Calculated properties

[r2SCAN] a-InGaZnO4 at a low density of 4.75 g/cm³, O atom (bonded to 2 Ga and 1 Zn at 1.84 to 1.95 Å), pristine, quenched model 6 (remark: such values missed their lab check; a learned potential made the glass): ¹⁷O quadrupolar coupling constant C_Q = 4.89 MHz, EFG tensor asymmetry = 0.41
[HSE06 on r²SCAN geometries] amorphous In-Ga-Zn-O (In:Ga:Zn = 2:1:2), O atom (bonded to 1 Ga and 2 Zn at 1.78 to 1.96 Å), pristine, quenched model 2 (remark: such values missed their lab check; a learned potential made the glass): ¹⁷O quadrupolar coupling constant C_Q = 5.49 MHz
[LAK on r²SCAN geometries] amorphous In-Ga-Zn-O (In:Ga:Zn = 2:2:1), O atom (bonded to 2 In and 2 Ga; 3.40 Å from the defect) at interstitial H (charge +1; as a hydroxyl; nearest metals Zn at 2.3 Å, Zn at 2.5 Å, In at 2.7 Å, Ga at 2.9 Å and Ga at 3.0 Å) (remark: such values missed their lab check; a learned potential made the glass; includes a lasting rearrangement of the glass): ¹⁷O quadrupolar coupling constant C_Q = -2.02 MHz
[HSE06 on r²SCAN geometries] amorphous In-Ga-Zn-O (In:Ga:Zn = 3:1:1), O atom (bonded to 4 In and 1 Zn; 3.00 Å from the defect) at an O vacancy (charge 0; the missing O was bonded to 2 In and 2 Zn; nearest metals In at 1.7 Å, Zn at 2.1 Å, In at 2.2 Å, Zn at 2.6 Å and Ga at 3.2 Å) (remark: such values missed their lab check; a learned potential made the glass; the sign means little, as η is near 1): ¹⁷O quadrupolar coupling constant C_Q = 2.13 MHz